Relaxed structures from a DFT study of N on O's site near the interface of amorphous HfO2 on amorphous InGaZn4O7

They can include metastable forms and reference structures, such as a clean host or a free molecule. Learned potentials proposed many of the starting structures, and made any amorphous part.

A periodic cell (Ga11Hf40In11NO156Zn44, charge +5), relaxed in r2SCAN:
263
Lattice="11 0 0 0 11 0 0 0 26.5684" pbc="T T T"
O 1.2 0.235 0.046
O 4.344 8.499 0.093
O 0.097 6.894 0.294
O 2.981 6.271 0.647
O 6.811 8.872 0.818
Zn 7.213 6.978 0.92
O 9.705 9.185 0.878
In 1.393 2.109 0.986
O 6.182 5.381 1.27
Zn 5.787 1.643 1.363
Zn 2.938 8.151 1.389
Zn 0.19 10.321 1.375
In 8.063 10.428 1.473
O 1.27 4.143 1.593
O 5.039 10.808 1.553
Zn 10.056 7.277 1.802
Zn 4.408 5.713 1.923
O 10.787 1.238 2.173
O 7.722 1.273 2.347
O 1.677 9.266 2.329
Zn 5.646 9.061 2.446
O 5.305 3.133 2.525
Zn 3.35 10.781 2.488
O 2.55 1.512 2.674
O 8.86 3.897 2.729
Zn 6.899 4.172 2.659
O 8.396 6.986 2.677
Ga 9.256 2.118 2.841
O 4.412 7.644 2.766
Zn 1.453 5.03 3.251
O 0.187 6.52 3.42
O 3.411 5.319 3.641
O 7.095 9.792 3.571
Ga 0.81 8.262 3.715
In 3.704 3.001 3.757
Zn 0.919 1.569 3.901
O 10.245 9.18 3.949
In 9.021 5.519 4.076
Zn 8.35 8.439 4.097
O 4.072 10.31 4.267
O 1.708 3.331 4.442
Ga 3.8 7.02 4.368
Zn 5.899 0.018 4.558
O 9.931 1.671 4.596
O 7.026 4.82 4.618
O 2.269 8.117 4.873
Zn 10.067 10.754 4.983
O 5.016 1.926 5.062
O 1.276 0.066 5.409
Ga 2.768 9.877 5.418
Zn 6.335 3.258 5.459
O 9.98 4.619 5.737
O 8.349 7.171 5.658
O 4.76 7.136 5.91
Zn 0.856 4.022 5.955
Zn 9.466 2.747 6.149
Zn 6.378 6.014 6.081
O 8.867 10.438 6.403
O 1.736 5.72 6.584
O 6.093 10.983 6.553
O 5.261 4.316 6.841
Zn 4.67 1.397 6.896
O 7.72 2.416 6.897
N 0.831 6.568 6.952
Zn 8.309 8.724 7.044
Ga 1.182 0.901 7.077
O 0.294 2.507 7.111
In 9.457 6.053 7.229
Zn 3.34 7.521 7.209
O 3.33 9.491 7.171
Ga 7.718 0.559 7.291
O 1.259 7.608 7.402
Zn 5.322 9.494 7.494
O 2.915 1.12 7.722
O 7.485 5.474 7.796
Zn 3.841 4.897 7.87
O 6.74 8.434 8.228
O 9.478 7.843 8.319
O 0.833 10.66 8.446
In 6.623 3.63 8.461
O 5.276 2.064 8.631
O 10.443 5.013 8.736
Zn 0.568 3.493 8.885
O 3.712 6.676 8.867
Ga 2.845 10.438 8.892
O 8.075 0.164 9.038
O 2.505 4.05 9.049
O 4.762 10.289 9.293
Zn 3.383 2.354 9.383
In 6.789 6.549 9.432
In 10.306 8.886 9.824
O 10.679 2.153 9.98
O 5.395 4.9 9.958
Ga 0.594 0.609 10.065
Zn 4.153 8.242 10.088
Zn 5.418 0.985 10.245
In 6.876 9.64 10.15
Ga 10.262 5.855 10.33
O 2.413 0.816 10.394
O 7.463 3.236 10.421
O 2.525 9.21 10.359
Zn 8.32 1.492 10.481
In 3.379 5.413 10.593
O 0.333 7.273 10.654
O 8.429 6.152 10.766
O 5.93 7.814 10.758
O 10.878 10.367 11.143
O 4.303 2.323 11.219
O 8.588 8.98 11.229
O 6.861 0.39 11.358
Zn 5.754 3.599 11.466
O 10.463 4.528 11.623
Zn 8.45 4.38 11.652
Zn 1.73 8.002 11.826
Zn 10.723 2.629 11.903
O 3.589 7.03 11.971
O 2.3 4.547 12.135
O 5.008 9.702 12.075
In 3.202 10.657 12.072
Zn 9.189 10.568 12.226
Zn 2.753 2.607 12.326
O 9.121 1.569 12.381
Zn 8.221 7.421 12.365
Ga 5.069 7.968 12.665
O 1.073 1.74 12.942
Zn 0.584 5.306 13.022
O 5.141 4.177 13.219
Zn 6.143 10.997 13.18
O 6.547 7.134 13.393
O 2.036 9.468 13.367
O 8.195 4.159 13.525
O 1.163 7.058 13.494
Zn 3.422 5.025 13.739
Zn 0.702 10.893 13.693
O 4.141 0.615 13.75
O 9.382 6.689 13.76
O 10.008 9.954 13.893
O 6.617 1.817 14.001
Ga 8.364 2.342 13.951
Zn 6.511 5.205 13.982
Zn 10.579 8.092 14.219
O 2.933 3.057 14.307
O 7.117 9.738 14.339
O 10.918 4.191 14.536
O 4.473 8.35 14.504
Hf 4.855 2.406 14.775
Hf 2.446 7.887 14.907
Hf 1.102 2.611 15.011
O 9.534 1.66 15.249
Hf 9.26 5.28 15.218
Zn 4.249 10.316 15.3
O 1.216 0.644 15.433
O 2.944 5.975 15.357
Hf 6.552 7.974 15.464
Hf 8.723 10.371 15.487
O 7.268 6.005 15.586
O 0.67 8.213 15.92
O 4.967 4.05 16
O 8.121 3.828 16.137
O 8.444 8.443 16.147
O 4.719 1.088 16.281
O 7.544 0.631 16.535
O 2.964 9.25 16.53
O 1.809 3.415 16.717
O 5.709 9.377 16.79
O 10.219 10.103 16.827
O 9.803 6.127 16.923
O 5.377 6.807 16.923
Hf 1.278 10.412 17.036
Hf 3.283 4.884 17.122
Hf 8.729 2.217 17.219
Hf 6.563 4.87 17.307
Hf 10.228 8.035 17.475
Hf 5.838 0.28 17.721
O 10.203 3.654 17.985
Hf 4.395 8.115 18.037
O 1.881 0.911 18.11
O 2.923 6.588 18.236
O 10.146 1.183 18.333
O 7.195 3.016 18.284
O 4.827 4.519 18.438
Hf 0.851 2.524 18.54
O 7.641 6.008 18.633
O 0.704 9.211 18.628
O 8.874 8.742 18.894
O 4.579 10.068 18.888
O 7.43 0.405 19.011
O 0.1 6.702 19.036
O 2.275 4.072 19.101
Hf 9.507 5.239 19.104
O 5.093 1.672 19.222
Hf 9.264 10.733 19.551
O 5.514 7.601 19.686
Hf 4.186 3.455 20.037
Hf 1.691 5.849 20.071
Hf 7.608 7.785 20.162
Hf 7.142 2.144 20.279
O 8.56 3.772 20.35
O 0.601 2.228 20.514
Hf 1.155 9.147 20.545
Hf 4.33 0.16 20.554
O 2.359 10.707 20.642
O 10.86 4.796 20.674
O 8.888 1.259 20.818
O 2.598 7.708 20.757
O 8.876 6.508 20.862
O 10.741 10.529 20.99
O 5.871 3.567 21.104
O 3.55 5.171 21.11
O 3.386 1.948 21.2
O 8.252 9.626 21.219
O 6.128 0.653 21.422
Hf 9.909 2.865 21.523
Hf 4.643 7.431 21.584
O 4.668 9.534 21.81
Hf 1.593 1.134 21.944
O 10.906 8.053 21.901
O 6.65 8.041 22.047
O 1.345 5.925 22.233
Hf 10.124 6.002 22.394
O 5.717 5.949 22.592
Hf 6.597 10.111 22.609
O 7.857 2.619 22.726
Hf 9.875 9.923 22.816
O 10.776 1.336 22.943
O 1.712 3.212 22.929
O 1.486 9.767 22.859
Hf 6.522 4.123 22.986
Hf 2.923 4.689 23.039
O 10.231 4.066 23.141
O 3.539 7.18 23.305
Hf 1.527 7.732 23.287
O 8.183 5.541 23.356
O 8.27 10.931 23.532
O 4.584 3.534 23.648
O 8.78 8.295 23.732
O 2.427 1.009 23.836
Hf 7.008 7.141 23.957
O 5.77 0.712 24.162
O 10.929 6.811 24.21
O 6.046 8.953 24.418
Hf 0.156 2.816 24.474
Hf 7.835 1.557 24.674
Hf 4.17 1.764 24.703
O 10.745 9.702 24.709
O 2.427 5.522 24.833
Hf 1.843 10.395 24.934
O 7.178 3.593 25.042
O 2.169 8.402 25.136
Zn 8.753 4.835 25.207
O 5.596 6.131 25.216
O 9.63 1.851 25.333
Hf 3.819 7.037 25.412
Hf 9.913 8.023 25.502
O 3.737 10.916 25.639
O 1.76 3.054 25.747
O 10.512 4.388 25.712
O 8.261 6.777 25.811
Hf 5.534 10.085 26.043
Zn 5.762 4.308 26.214
O 7.162 0.414 26.338
O 4.863 2.566 26.379
Hf 1.183 5.194 26.456

A periodic cell (Ga11Hf40In11NO156Zn44, charge +4, net moment 1 μB), relaxed in r2SCAN:
263
Lattice="11 0 0 0 11 0 0 0 26.5684" pbc="T T T"
O 1.189 0.211 0.055
O 4.316 8.472 0.127
O 0.095 6.884 0.281
O 2.973 6.245 0.657
Zn 7.23 6.954 0.945
O 6.781 8.837 0.858
O 9.694 9.172 0.872
In 1.403 2.08 1.007
O 6.191 5.359 1.287
Zn 5.774 1.605 1.387
Zn 0.184 10.304 1.41
Zn 2.936 8.107 1.457
In 8.042 10.39 1.503
O 1.244 4.116 1.606
O 5.018 10.771 1.591
Zn 10.07 7.274 1.802
Zn 4.428 5.724 1.949
O 10.804 1.213 2.194
O 7.743 1.24 2.363
O 1.669 9.247 2.351
Zn 5.607 8.996 2.503
O 5.342 3.087 2.554
Zn 3.332 10.748 2.558
O 2.564 1.502 2.694
O 8.889 3.869 2.736
Zn 6.921 4.147 2.684
O 8.414 6.959 2.683
Ga 9.273 2.086 2.867
O 4.355 7.601 2.859
Zn 1.475 4.973 3.282
O 0.199 6.483 3.394
O 3.456 5.24 3.61
O 7.078 9.75 3.578
Ga 0.802 8.226 3.739
In 3.733 2.972 3.796
Zn 0.931 1.605 3.941
O 10.24 9.166 3.913
In 9.086 5.495 4.077
Zn 8.357 8.418 4.102
O 4.051 10.294 4.336
O 1.726 3.325 4.495
Ga 3.744 6.893 4.489
O 9.954 1.658 4.618
O 7.101 4.781 4.638
Zn 5.899 10.976 4.581
O 2.233 8.073 4.899
Zn 10.142 10.727 5.001
O 5.083 1.875 5.075
O 1.276 0.03 5.422
Zn 6.442 3.185 5.468
Ga 2.756 9.795 5.478
O 8.355 7.16 5.668
O 10.107 4.687 5.758
O 4.858 7.192 5.919
Zn 1.067 4.346 6.019
Zn 6.38 5.975 6.071
Zn 9.611 2.791 6.17
O 2.431 5.615 6.397
O 8.874 10.408 6.357
O 6.124 10.883 6.585
O 5.352 4.205 6.837
Zn 4.743 1.311 6.912
O 7.819 2.399 6.895
Ga 1.232 0.951 7.047
N 0.242 7.767 7.027
Zn 8.291 8.714 7.001
O 0.417 2.589 7.07
In 9.416 6.045 7.244
Zn 3.258 7.208 7.235
O 3.275 9.301 7.211
Ga 7.758 0.543 7.262
Zn 3.611 4.513 7.377
Zn 5.272 9.317 7.408
O 2.974 1.042 7.681
O 7.468 5.478 7.823
O 1.127 7.754 7.788
O 6.772 8.405 8.23
O 9.557 7.934 8.286
O 0.835 10.695 8.417
In 6.625 3.606 8.484
O 5.332 1.988 8.656
O 10.535 5.105 8.7
Zn 0.621 3.542 8.842
Ga 2.821 10.376 8.854
O 8.16 0.151 9.012
O 2.578 3.986 8.985
O 3.978 6.874 8.979
O 4.752 10.237 9.247
Zn 3.452 2.313 9.395
In 6.591 6.528 9.416
O 10.698 2.218 9.941
In 10.359 8.916 9.893
Ga 0.596 0.665 10.014
O 5.428 4.827 10.021
Zn 4.243 8.439 10.14
In 7.004 9.605 10.06
O 2.414 0.829 10.35
Zn 5.413 0.867 10.26
Ga 10.241 5.868 10.319
O 7.484 3.201 10.428
In 3.42 5.452 10.417
O 2.485 9.227 10.42
Zn 8.331 1.475 10.459
O 8.395 6.153 10.699
O 0.329 7.271 10.69
O 6.02 7.869 10.845
O 10.874 10.466 11.144
O 8.655 8.968 11.234
O 6.904 0.296 11.344
O 4.346 2.224 11.259
Zn 5.769 3.531 11.496
Zn 8.425 4.404 11.631
O 10.437 4.542 11.611
Zn 1.799 7.95 11.826
Zn 10.728 2.64 11.873
O 2.304 4.573 11.979
O 3.638 6.908 12.115
O 4.888 9.719 12.063
In 3.104 10.72 12.093
Zn 9.165 10.593 12.223
Zn 2.76 2.675 12.275
Zn 8.176 7.395 12.316
O 9.121 1.593 12.361
Ga 5.069 7.995 12.682
O 1.092 1.759 12.918
Zn 0.606 5.303 12.971
O 5.146 4.178 13.22
Zn 6.093 10.985 13.151
O 6.539 7.154 13.425
O 1.999 9.484 13.409
O 8.183 4.174 13.515
Zn 3.461 5.213 13.538
O 1.161 7.053 13.483
O 9.36 6.705 13.74
Zn 0.663 10.93 13.706
O 4.102 0.639 13.763
O 6.586 1.821 13.943
Ga 8.335 2.349 13.916
O 9.986 9.966 13.885
Zn 6.5 5.22 13.988
Zn 10.574 8.102 14.177
O 2.939 3.14 14.251
O 7.082 9.76 14.342
O 10.925 4.207 14.513
O 4.472 8.396 14.526
Hf 4.836 2.442 14.736
Hf 2.438 7.911 14.903
Hf 1.154 2.668 14.982
O 9.462 1.637 15.226
Hf 9.257 5.297 15.194
O 2.972 5.993 15.302
Zn 4.225 10.345 15.295
O 1.192 0.703 15.436
Hf 6.536 7.984 15.474
Hf 8.694 10.39 15.475
O 7.264 6.016 15.595
O 0.652 8.219 15.904
O 4.986 4.058 15.996
O 8.125 3.844 16.131
O 8.427 8.459 16.147
O 4.719 1.116 16.265
O 2.942 9.275 16.532
O 7.522 0.633 16.552
O 1.836 3.449 16.71
O 5.702 9.38 16.817
O 10.204 10.118 16.808
O 9.798 6.139 16.906
O 5.351 6.808 16.919
Hf 1.256 10.438 17.021
Hf 3.302 4.923 17.069
Hf 8.72 2.224 17.194
Hf 6.56 4.87 17.301
Hf 10.212 8.049 17.455
Hf 5.811 0.294 17.717
O 10.199 3.665 17.975
Hf 4.381 8.13 18.039
O 1.863 0.928 18.106
O 2.911 6.602 18.222
O 10.122 1.193 18.331
O 7.184 3.011 18.272
O 4.816 4.533 18.43
Hf 0.843 2.544 18.54
O 7.634 6.015 18.628
O 0.692 9.227 18.613
O 8.865 8.748 18.894
O 4.543 10.082 18.891
O 7.393 0.393 19.026
O 0.086 6.712 19.03
O 2.255 4.077 19.12
Hf 9.496 5.249 19.096
O 5.074 1.684 19.224
Hf 9.238 10.742 19.545
O 5.5 7.612 19.69
Hf 4.17 3.472 20.025
Hf 1.674 5.854 20.067
Hf 7.595 7.798 20.167
Hf 7.121 2.147 20.269
O 8.546 3.774 20.341
O 0.578 2.231 20.511
Hf 1.132 9.157 20.533
Hf 4.311 0.169 20.558
O 2.338 10.717 20.647
O 10.842 4.805 20.669
O 8.864 1.262 20.818
O 2.576 7.717 20.767
O 8.855 6.511 20.863
O 10.713 10.527 20.984
O 5.856 3.569 21.104
O 3.545 5.189 21.11
O 3.368 1.962 21.193
O 8.229 9.627 21.221
O 6.11 0.657 21.424
Hf 9.887 2.866 21.523
Hf 4.628 7.427 21.589
O 4.646 9.538 21.817
Hf 1.58 1.147 21.949
O 10.89 8.051 21.887
O 6.628 8.046 22.058
O 1.331 5.92 22.229
Hf 10.108 6.005 22.394
O 5.707 5.947 22.597
Hf 6.574 10.119 22.619
O 7.85 2.623 22.735
Hf 9.863 9.916 22.817
O 10.763 1.342 22.943
O 1.702 3.212 22.938
O 1.452 9.772 22.855
Hf 6.507 4.117 22.992
Hf 2.914 4.691 23.042
O 10.22 4.069 23.137
O 3.523 7.156 23.306
Hf 1.518 7.735 23.269
O 8.167 5.54 23.362
O 8.258 10.929 23.536
O 4.57 3.531 23.653
O 8.766 8.29 23.733
O 2.427 0.999 23.835
Hf 6.988 7.14 23.966
O 5.765 0.725 24.145
O 10.922 6.82 24.196
O 6.03 8.954 24.439
Hf 0.137 2.818 24.481
Hf 7.814 1.545 24.69
Hf 4.167 1.754 24.71
O 10.73 9.7 24.711
O 2.415 5.5 24.844
Hf 1.831 10.39 24.939
O 7.163 3.587 25.05
O 2.167 8.399 25.118
Zn 8.737 4.832 25.209
O 5.576 6.127 25.225
O 9.613 1.849 25.335
Hf 3.792 7.022 25.428
Hf 9.905 8.018 25.505
O 3.734 10.902 25.641
O 10.499 4.392 25.708
O 1.736 3.033 25.761
O 8.249 6.775 25.814
Hf 5.509 10.051 26.091
Zn 5.753 4.293 26.237
O 7.137 0.389 26.353
O 4.854 2.549 26.39
Hf 1.177 5.171 26.478

A periodic cell (Ga11Hf40In11NO156Zn44, charge +2, net moment 1 μB), relaxed in r2SCAN:
263
Lattice="11 0 0 0 11 0 0 0 26.5684" pbc="T T T"
O 4.355 8.557 0.107
O 10.96 7.042 0.511
O 2.956 6.398 0.632
In 1.547 2.363 0.945
O 6.748 8.893 0.894
O 9.719 9.406 0.877
Zn 7.3 7.023 1.047
Zn 0.186 10.679 1.085
O 6.162 5.461 1.328
Zn 2.831 8.284 1.399
Zn 5.837 1.702 1.487
O 1.325 4.359 1.499
In 7.978 10.43 1.547
O 5.103 10.885 1.562
O 1.815 9.827 1.701
Zn 4.388 5.884 1.952
O 10.895 1.447 2.063
Zn 10.21 7.826 2.153
O 7.77 1.325 2.311
Zn 3.308 10.896 2.348
Zn 5.519 9.068 2.478
O 2.617 1.699 2.617
O 5.352 3.159 2.63
O 8.882 3.935 2.65
Zn 6.906 4.237 2.692
O 8.453 7.071 2.71
Ga 9.306 2.173 2.786
O 4.226 7.717 2.838
Zn 1.476 5.017 3.281
O 3.451 5.322 3.626
O 0.11 6.38 3.627
O 7.02 9.837 3.573
Zn 0.954 1.641 3.872
In 3.74 3.081 3.859
O 10.226 9.014 3.944
In 9.086 5.505 4.036
Zn 8.142 8.422 4.179
O 3.976 10.428 4.209
Zn 5.814 0.072 4.53
O 9.938 1.617 4.522
O 1.702 3.373 4.485
Ga 3.677 6.985 4.519
O 7.12 4.787 4.619
Ga 0.391 7.804 4.78
O 2.196 8.197 4.779
Zn 10.069 10.69 4.923
O 5.057 1.926 5.11
O 1.219 0.104 5.365
Ga 2.7 9.899 5.354
Zn 6.415 3.239 5.498
O 8.184 7.182 5.683
O 10.048 4.635 5.751
O 4.956 7.348 5.782
Zn 1.034 4.378 6.018
Zn 6.415 6.044 6.027
Zn 9.566 2.754 6.113
O 2.304 5.805 6.301
O 8.87 10.318 6.364
O 6.058 10.788 6.517
N 10.875 7.556 6.609
O 7.773 2.332 6.821
O 5.302 4.378 6.793
Zn 4.748 1.236 6.913
Zn 5.209 8.977 6.926
Ga 1.216 0.981 7.019
O 0.38 2.602 7.044
Zn 8.235 8.648 7.097
O 3.209 9.371 7.125
Ga 7.691 0.474 7.203
In 9.468 6.045 7.262
Zn 3.651 5.019 7.448
Zn 2.418 7.47 7.377
O 0.575 8.15 7.579
O 2.961 1.098 7.661
O 7.538 5.417 7.806
O 6.566 8.429 8.18
O 0.872 10.731 8.386
In 6.546 3.688 8.452
O 5.327 2.038 8.592
O 9 7.69 8.671
Zn 0.626 3.524 8.832
O 10.534 5.074 8.761
O 3.549 6.771 8.793
Ga 2.874 10.429 8.805
O 2.561 4.049 8.927
O 8.092 0.133 8.966
Zn 3.417 2.375 9.289
O 4.72 10.311 9.315
In 6.987 6.624 9.418
In 10.349 8.816 9.707
Zn 4.259 8.306 9.791
O 10.725 2.177 9.943
Ga 0.616 0.615 10.008
O 5.471 4.99 9.957
In 6.873 9.648 10.036
Zn 5.376 0.98 10.235
O 2.431 0.816 10.37
Zn 8.292 1.464 10.416
O 7.473 3.219 10.405
In 3.411 5.427 10.419
Ga 10.264 5.83 10.38
O 2.574 9.154 10.37
O 0.318 7.265 10.708
O 5.908 7.812 10.716
O 8.447 6.085 10.891
O 10.877 10.331 11.022
O 4.316 2.386 11.144
O 8.555 8.987 11.231
O 6.849 0.376 11.3
Zn 5.761 3.657 11.418
Zn 8.462 4.3 11.678
O 10.478 4.49 11.664
Zn 1.819 7.926 11.784
Zn 10.757 2.588 11.863
O 2.323 4.527 12.003
In 3.229 10.597 11.982
O 3.656 6.844 12.141
O 5.042 9.681 12.143
Zn 9.255 10.528 12.17
O 9.142 1.531 12.342
Zn 2.775 2.602 12.276
Zn 8.271 7.444 12.384
Ga 5.127 7.916 12.577
O 1.096 1.737 12.954
Zn 0.665 5.264 13.001
Zn 6.204 10.959 13.135
O 5.211 4.136 13.226
O 6.582 7.117 13.398
O 2.096 9.462 13.389
Zn 3.509 5.162 13.525
O 1.205 7.039 13.474
O 8.25 4.114 13.573
O 4.109 0.669 13.666
Zn 0.771 10.894 13.716
O 9.406 6.696 13.809
Ga 8.396 2.284 13.918
O 10.065 9.953 13.881
O 6.65 1.756 13.999
Zn 6.567 5.192 13.982
Zn 10.646 8.085 14.198
O 2.973 3.117 14.27
O 7.154 9.729 14.373
O 4.537 8.365 14.532
O 10.981 4.197 14.57
Hf 4.878 2.396 14.719
Hf 2.509 7.868 14.886
Hf 1.194 2.633 15.001
Hf 9.306 5.27 15.236
Zn 4.232 10.321 15.178
O 9.51 1.61 15.257
O 3.026 5.949 15.292
O 1.267 0.662 15.462
Hf 6.577 7.959 15.471
Hf 8.769 10.36 15.485
O 7.302 5.988 15.605
O 0.724 8.17 15.919
O 5.034 3.988 16.013
O 4.771 1.01 16.217
O 8.166 3.834 16.198
O 8.493 8.429 16.164
O 3.011 9.242 16.513
O 7.588 0.574 16.6
O 1.867 3.4 16.744
O 10.282 10.076 16.814
O 5.388 6.734 16.933
O 5.797 9.294 16.88
O 9.855 6.103 16.957
Hf 1.329 10.379 17.035
Hf 3.334 4.883 17.063
Hf 8.74 2.198 17.238
Hf 6.586 4.833 17.325
Hf 10.257 8.016 17.474
Hf 5.849 0.226 17.718
O 10.228 3.631 18.033
O 1.879 0.876 18.148
Hf 4.426 8.067 18.051
O 2.947 6.547 18.196
O 7.209 2.962 18.32
O 10.123 1.148 18.368
O 4.822 4.474 18.45
Hf 0.854 2.49 18.582
O 0.753 9.155 18.619
O 7.67 5.958 18.672
O 8.921 8.698 18.935
O 4.558 10.034 18.88
O 7.399 0.336 19.084
O 0.117 6.679 19.131
O 5.092 1.627 19.23
O 2.245 4.021 19.164
Hf 9.518 5.205 19.171
Hf 9.247 10.704 19.59
O 5.538 7.573 19.714
Hf 4.164 3.4 20.035
Hf 1.68 5.764 20.151
Hf 7.624 7.764 20.221
Hf 7.138 2.097 20.347
O 8.595 3.713 20.38
Hf 4.322 0.115 20.547
O 0.553 2.163 20.549
Hf 1.131 8.998 20.546
O 2.363 10.544 20.638
O 2.62 7.612 20.729
O 10.851 4.756 20.776
O 8.898 1.199 20.883
O 8.875 6.465 20.934
O 10.772 10.447 21.01
O 3.304 1.863 21.125
O 5.84 3.536 21.104
O 3.494 5.06 21.197
O 8.253 9.581 21.245
O 6.09 0.62 21.471
Hf 9.897 2.82 21.622
Hf 4.64 7.403 21.624
O 4.664 9.493 21.804
Hf 1.562 0.972 21.888
O 10.909 7.98 22.006
O 6.65 8.009 22.096
O 1.332 5.895 22.325
Hf 10.094 5.959 22.505
O 5.689 5.923 22.612
O 7.783 2.596 22.665
Hf 6.53 10.061 22.672
Hf 9.85 9.889 22.845
O 1.512 9.692 22.918
O 10.8 1.177 23.001
O 1.645 3.139 22.965
Hf 6.458 4.111 23.009
Hf 2.851 4.614 23.122
O 10.225 3.987 23.252
O 3.543 7.302 23.34
O 8.184 5.491 23.433
Hf 1.502 7.678 23.427
O 8.229 10.897 23.54
O 2.475 0.919 23.734
O 4.543 3.492 23.663
O 8.809 8.248 23.727
Hf 7.048 7.111 24.058
O 5.66 0.612 24.251
O 10.908 6.726 24.422
O 6.006 8.912 24.465
Hf 0.407 2.479 24.594
Hf 7.675 1.485 24.674
O 10.724 9.673 24.724
O 2.399 5.643 24.826
Hf 4.028 1.864 24.89
Zn 9.038 4.17 24.93
Hf 1.804 10.415 24.923
O 7.119 3.56 24.989
O 9.458 2.076 25.163
O 5.576 6.09 25.233
O 2.115 8.415 25.241
Hf 3.872 7.113 25.435
O 2.299 2.883 25.62
Hf 9.836 8.062 25.619
O 3.595 -0.001 25.804
O 10.864 4.126 25.764
O 8.162 6.985 25.862
O 0.796 0.813 26.055
Hf 5.487 10.152 26.071
O 7.226 0.334 26.312
Zn 5.861 4.356 26.285
O 5.059 2.56 26.437
Hf 1.095 5.534 26.45
